amorphous In-Ga mixed oxide with a molar In-to-Ga ratio of 1:2, O atom (bonded to 2 In and 1 Ga; 3.16 Å from the defect) at an O vacancy holding two H (charge +2; as one H on metal and a hydroxyl; the missing O was bonded to 1 In and 2 Ga; nearest metals Ga at 1.9 Å, In at 2.2 Å, Ga at 2.5 Å, Ga at 2.8 Å and Ga at 3.6 Å) by LAK on r2SCAN geometries (remark: such values missed their lab check; a learned potential made the glass) => ¹⁷O quadrupole coupling constant (C_Q) 3.93 MHz
amorphous In-Zn mixed oxide with a molar In-to-Zn ratio of 2:1, O atom (bonded to 3 In; 2.63 Å from the defect) at an O vacancy (charge 0; the missing O was bonded to 4 In; nearest metals In at 1.7 Å, In at 2.4 Å, In at 2.5 Å, In at 2.8 Å and Zn at 3.7 Å) by LAK on r2SCAN geometries (remark: such values missed their lab check; a learned potential made the glass; includes a lasting rearrangement of the glass) => ¹⁷O quadrupole coupling constant (C_Q) 4.51 MHz
amorphous Ga-Zn mixed oxide with a molar Ga-to-Zn ratio of 1:2, O atom (bonded to 2 Ga and 1 Zn; 2.75 Å from the defect) at an O vacancy holding one H (charge -1; as H on metal; the missing O was bonded to 2 Ga and 1 Zn; nearest metals Zn at 1.8 Å, Ga at 1.9 Å, Ga at 2.1 Å, Zn at 2.7 Å and Ga at 3.4 Å) by LAK on r2SCAN geometries (remark: such values missed their lab check; a learned potential made the glass; metals trap two of the electrons, and in HSE06 such forms are almost never as stable as charge +1) => ¹⁷O quadrupole coupling constant (C_Q) 4.23 MHz
amorphous Ga-Zn mixed oxide with a molar Ga-to-Zn ratio of 5:1, O atom (bonded to 2 Ga and 1 Zn; 3.97 Å from the defect) at an O vacancy with one H 2.9 Å away (charge -1; as H on metal; the missing O was bonded to 3 Ga; the metals nearest to the vacant site are Ga at 1.6 Å, Ga at 1.6 Å, Ga at 2.1 Å, Ga at 3.4 Å and Ga at 3.4 Å) by HSE06 on r2SCAN geometries (remark: such values missed their lab check; a learned potential made the glass; metals trap two of the electrons) => ¹⁷O quadrupole coupling constant (C_Q) 4.02 MHz
amorphous phase of In-Ga-Zn-O with 4:1:1 cation stoichiometry, O atom (bonded to 2 In, 1 Ga and 1 Zn at 1.94 to 2.43 Å), defect-free, quenched sample 5 by r2SCAN with semicore states (remark: such values missed their lab check; a learned potential made the glass) => ¹⁷O quadrupole coupling constant (C_Q) -2.35 MHz
amorphous Ga-Zn oxide (Ga:Zn = 1:1), O atom (bonded to 1 Ga and 2 Zn; 3.41 Å from the defect) at interstitial H (charge +1; as a hydroxyl; nearest metals Zn at 2.2 Å, Zn at 2.5 Å, Ga at 2.7 Å, Zn at 2.7 Å and Ga at 2.8 Å) by r2SCAN meta-GGA (remark: such values missed their lab check; a learned potential made the glass; includes a lasting rearrangement of the glass) => ¹⁷O quadrupole coupling constant (C_Q) 4.57 MHz, ηQ 0.32
amorphous phase of In-Ga-Zn-O with 2:1:2 cation stoichiometry, O atom (bonded to 3 In and 1 Zn; 2.56 Å from the defect) at interstitial H (charge -1; as H on metal; nearest metals Zn at 1.6 Å, In at 2.1 Å, In at 2.6 Å, In at 3.0 Å and In at 3.4 Å) by HSE06 on r2SCAN geometries (remark: such values missed their lab check; a learned potential made the glass; usually not the lowest form at this charge) => ¹⁷O quadrupole coupling constant (C_Q) -3.21 MHz
amorphous phase of In-Ga-Zn-O with 1:3:2 cation stoichiometry, O atom (bonded to 1 In, 1 Ga and 1 Zn; 3.90 Å from the defect) at an O vacancy holding one H (charge +1; as H on metal; the missing O was bonded to 2 Ga and 2 Zn; nearest metals Zn at 1.7 Å, Ga at 1.9 Å, Ga at 2.3 Å, Zn at 2.4 Å and Ga at 3.4 Å) by HSE06 on r2SCAN geometries (remark: such values missed their lab check; a learned potential made the glass) => ¹⁷O quadrupole coupling constant (C_Q) 6.93 MHz
amorphous In-Zn mixed oxide with a molar In-to-Zn ratio of 1:5, O atom (bonded to 4 Zn; 2.80 Å from the defect) at an O vacancy holding one H (charge -1; as H on metal; the missing O was bonded to 4 Zn; nearest metals Zn at 1.9 Å, Zn at 1.9 Å, Zn at 2.0 Å, Zn at 2.5 Å and In at 3.0 Å) by LAK on r2SCAN geometries (remark: such values missed their lab check; a learned potential made the glass; it may ionize in a larger cell; metals trap two of the electrons, and in HSE06 such forms are almost never as stable as charge +1) => ¹⁷O quadrupole coupling constant (C_Q) 4.05 MHz
amorphous phase of In-Ga-Zn-O with 3:2:1 cation stoichiometry, O atom (bonded to 2 In, 1 Ga and 1 Zn; 2.52 Å from the defect) at an O vacancy (charge 0; the missing O was bonded to 1 In, 2 Ga and 1 Zn; nearest metals Ga at 1.8 Å, In at 1.8 Å, Zn at 2.5 Å, Ga at 2.5 Å and Ga at 3.5 Å) by LAK on r2SCAN geometries (remark: such values missed their lab check; a learned potential made the glass) => ¹⁷O quadrupole coupling constant (C_Q) 1.73 MHz
amorphous phase of In-Ga-Zn-O with 1:4:1 cation stoichiometry, O atom (bonded to 1 Ga and 2 Zn; 3.62 Å from the defect) at interstitial H (charge -1; as H on metal; nearest metals In at 1.8 Å, Ga at 2.2 Å, Ga at 2.5 Å, Ga at 2.7 Å and In at 2.8 Å) by HSE06 on r2SCAN geometries (remark: such values missed their lab check; a learned potential made the glass; usually not the lowest form at this charge; includes a lasting rearrangement of the glass) => ¹⁷O quadrupole coupling constant (C_Q) 3.87 MHz
amorphous phase of In-Ga-Zn-O with 3:1:1 cation stoichiometry, O atom (bonded to 1 In and 2 Ga; 2.67 Å from the defect) at an O vacancy holding one H (charge +1; as H on metal; the missing O was bonded to 3 In and 1 Zn; nearest metals In at 2.1 Å, In at 2.2 Å, Zn at 2.2 Å, In at 2.4 Å and Ga at 2.9 Å) by HSE06 on r2SCAN geometries (remark: such values missed their lab check; a learned potential made the glass) => ¹⁷O quadrupole coupling constant (C_Q) 5.04 MHz
amorphous In-Ga mixed oxide with a molar In-to-Ga ratio of 3:1, O atom (bonded to 1 In and 2 Ga at 1.83 to 2.16 Å), defect-free, quenched sample 7 by LAK on r2SCAN geometries (remark: such values missed their lab check; a learned potential made the glass) => ¹⁷O quadrupole coupling constant (C_Q) -4.00 MHz
amorphous phase of In-Ga-Zn-O with 2:1:3 cation stoichiometry, O atom (bonded to 2 In, 1 Ga and 1 Zn; 2.64 Å from the defect) at interstitial H (charge -1; as H on metal; nearest metals In at 1.8 Å, Ga at 1.9 Å, Zn at 2.5 Å, Zn at 3.2 Å and In at 3.3 Å) by r2SCAN meta-GGA (remark: such values missed their lab check; a learned potential made the glass; usually not the lowest form at this charge; includes a lasting rearrangement of the glass) => ¹⁷O quadrupole coupling constant (C_Q) 3.12 MHz, ηQ 0.76
amorphous In-Ga mixed oxide with a molar In-to-Ga ratio of 1:5, O atom (bonded to 3 Ga; 3.11 Å from the defect) at interstitial H (charge -1; as a hydroxyl; nearest metals Ga at 2.4 Å, Ga at 2.6 Å, Ga at 2.7 Å, Ga at 2.7 Å and Ga at 2.8 Å) by HSE06 on r2SCAN geometries (remark: such values missed their lab check; a learned potential made the glass; metals trap two of the electrons, and in HSE06 such forms are almost never as stable as charge +1) => ¹⁷O quadrupole coupling constant (C_Q) 5.63 MHz
amorphous Ga-Zn mixed oxide with a molar Ga-to-Zn ratio of 2:1, O atom (neighbours Ga at 1.84 Å (which has 4 O), Ga at 1.89 Å (3 O), Zn at 2.05 Å (4 O); 2.44 Å from the defect) at an O vacancy (charge 0; the missing O was bonded to 2 Ga and 1 Zn; nearest metals Ga at 1.4 Å, Ga at 1.7 Å, Zn at 2.1 Å, Ga at 3.5 Å and Ga at 3.8 Å) by HSE06 on r2SCAN geometries (remark: such values missed their lab check; a learned potential made the glass) => ¹⁷O quadrupole coupling constant (C_Q) -6.02 MHz, ηQ 0.63
amorphous Ga-Zn oxide (Ga:Zn = 1:5), O atom (bonded to 4 Zn; 3.32 Å from the defect) at an O vacancy (charge +2; the missing O was bonded to 1 Ga and 3 Zn; nearest metals Zn at 1.8 Å, Zn at 2.1 Å, Zn at 2.3 Å, Ga at 2.5 Å and Zn at 3.2 Å) by HSE06 on r2SCAN geometries (remark: such values missed their lab check; a learned potential made the glass) => ¹⁷O quadrupole coupling constant (C_Q) -1.67 MHz
amorphous phase of In-Ga-Zn-O with 2:3:1 cation stoichiometry, O atom (bonded to 1 In, 2 Ga and 1 Zn; 2.58 Å from the defect) at an O vacancy (charge 0; the missing O was bonded to 2 In, 1 Ga and 1 Zn; nearest metals In at 1.9 Å, Ga at 2.2 Å, Zn at 2.4 Å, In at 2.8 Å and Ga at 3.5 Å) by HSE06 on r2SCAN geometries (remark: such values missed their lab check; a learned potential made the glass) => ¹⁷O quadrupole coupling constant (C_Q) -1.76 MHz
amorphous Ga2O3 (a-Ga2O3), O atom (bonded to 3 Ga at 1.83 to 2.01 Å) (the highest in coupling of 5 such), defect-free, quenched sample 6 by LAK on r2SCAN geometries (remark: such values missed their lab check; a learned potential made the glass) => ¹⁷O quadrupole coupling constant (C_Q) 5.98 MHz
amorphous phase of In-Ga-Zn-O with 2:1:1 cation stoichiometry, O atom (bonded to 4 In at 2.14 to 2.21 Å), defect-free, quenched sample 8 by r2SCAN with semicore states (remark: such values missed their lab check; a learned potential made the glass) => ¹⁷O quadrupole coupling constant (C_Q) 1.27 MHz
amorphous In-Zn mixed oxide with a molar In-to-Zn ratio of 5:1, O atom (bonded to 4 In; 3.18 Å from the defect) at an O vacancy (charge +2; the missing O was bonded to 3 In; nearest metals In at 2.3 Å, In at 2.5 Å, In at 3.0 Å, In at 3.6 Å and In at 3.7 Å) by LAK on r2SCAN geometries (remark: such values missed their lab check; a learned potential made the glass; includes a lasting rearrangement of the glass) => ¹⁷O quadrupole coupling constant (C_Q) 3.08 MHz
amorphous In-Zn mixed oxide with a molar In-to-Zn ratio of 1:3, O atom (bonded to 4 Zn; 3.94 Å from the defect) at an O vacancy holding one H (charge +1; as H on metal; the missing O was bonded to 4 Zn; nearest metals Zn at 1.9 Å, Zn at 2.0 Å, Zn at 2.0 Å, Zn at 3.0 Å and Zn at 3.5 Å) by r2SCAN meta-GGA (remark: such values missed their lab check; a learned potential made the glass) => ¹⁷O quadrupole coupling constant (C_Q) -1.93 MHz, ηQ 0.53
amorphous In-Zn oxide (In:Zn = 1:1), O atom (bonded to 1 In and 3 Zn at 1.93 to 2.15 Å), defect-free, quenched sample 7 by r2SCAN with semicore states (remark: such values missed their lab check; a learned potential made the glass) => ¹⁷O quadrupole coupling constant (C_Q) -1.94 MHz
amorphous In-Ga mixed oxide with a molar In-to-Ga ratio of 1:1, O atom (bonded to 2 In and 1 Ga at 1.86 to 2.06 Å), defect-free, quenched sample 7 by LAK on r2SCAN geometries (remark: such values missed their lab check; a learned potential made the glass) => ¹⁷O quadrupole coupling constant (C_Q) 4.97 MHz
amorphous phase of In-Ga-Zn-O with 5:1:6 cation stoichiometry, O atom (bonded to 3 In and 1 Zn at 2.12 to 2.20 Å), defect-free, quenched sample 6 by r2SCAN with semicore states (remark: such values missed their lab check; a learned potential made the glass) => ¹⁷O quadrupole coupling constant (C_Q) -2.51 MHz
amorphous phase of In-Ga-Zn-O with 1:3:6 cation stoichiometry, O atom (bonded to 1 Ga and 3 Zn; 2.75 Å from the defect) at interstitial H (charge +1; as a hydroxyl; nearest metals Zn at 2.4 Å, Zn at 2.4 Å, Zn at 2.5 Å, In at 2.8 Å and Ga at 2.8 Å) by LAK on r2SCAN geometries (remark: such values missed their lab check; a learned potential made the glass; includes a lasting rearrangement of the glass) => ¹⁷O quadrupole coupling constant (C_Q) -1.84 MHz
amorphous In-Zn mixed oxide with a molar In-to-Zn ratio of 1:2, O atom (bonded to 2 In and 2 Zn; 3.64 Å from the defect) at interstitial H (charge -1; as H on metal; nearest metals Zn at 1.6 Å, Zn at 1.7 Å, In at 2.8 Å, Zn at 2.8 Å and Zn at 3.3 Å) by HSE06 on r2SCAN geometries (remark: such values missed their lab check; a learned potential made the glass; usually not the lowest form at this charge) => ¹⁷O quadrupole coupling constant (C_Q) -1.79 MHz
amorphous In2O3 (a-In2O3), O atom (bonded to 3 In; 3.49 Å from the defect) at two interstitial H from a split H2 (charge 0; as one H on metal and a hydroxyl; the metals nearest to either H are In at 1.9 Å, In at 2.1 Å, In at 2.6 Å, In at 2.6 Å and In at 3.1 Å) by r2SCAN meta-GGA (remark: such values missed their lab check; a learned potential made the glass; includes a lasting rearrangement of the glass) => ¹⁷O quadrupole coupling constant (C_Q) 1.76 MHz, ηQ 0.78
amorphous phase of In-Ga-Zn-O with 1:2:1 cation stoichiometry, O atom (bonded to 3 In and 1 Ga at 1.97 to 2.24 Å), defect-free, quenched sample 8 by r2SCAN with semicore states (remark: such values missed their lab check; a learned potential made the glass) => ¹⁷O quadrupole coupling constant (C_Q) 2.11 MHz
amorphous In-Ga-Zn oxide (In:Ga:Zn = 1:1:4), O atom (bonded to 1 Ga and 3 Zn; 3.28 Å from the defect) at interstitial H (charge -1; as H on metal; nearest metals Zn at 1.7 Å, In at 2.0 Å, Zn at 2.8 Å, In at 3.3 Å and Zn at 3.4 Å) by LAK on r2SCAN geometries (remark: such values missed their lab check; a learned potential made the glass; usually not the lowest form at this charge) => ¹⁷O quadrupole coupling constant (C_Q) -2.49 MHz
amorphous phase of In-Ga-Zn-O with 5:1:3 cation stoichiometry, O atom (bonded to 4 In; 2.69 Å from the defect) at an O vacancy holding one H (charge +1; as H on metal; the missing O was bonded to 4 In; nearest metals In at 2.0 Å, In at 2.0 Å, In at 2.3 Å, In at 3.6 Å and In at 3.6 Å) by LAK on r2SCAN geometries (remark: such values missed their lab check; a learned potential made the glass) => ¹⁷O quadrupole coupling constant (C_Q) -2.41 MHz
amorphous In-Ga mixed oxide with a molar In-to-Ga ratio of 2:1, O atom (bonded to 2 In and 1 Ga; to 3 In and 1 Ga without the defect; 2.98 Å from the defect) at interstitial H (charge -1; as a hydroxyl; nearest metals In at 2.8 Å, In at 2.8 Å, In at 3.0 Å, In at 3.0 Å and In at 3.2 Å) by r2SCAN meta-GGA (remark: such values missed their lab check; a learned potential made the glass; metals trap two of the electrons, and in HSE06 such forms are almost never as stable as charge +1; includes a lasting rearrangement of the glass) => ¹⁷O quadrupole coupling constant (C_Q) 5.72 MHz, ηQ 0.40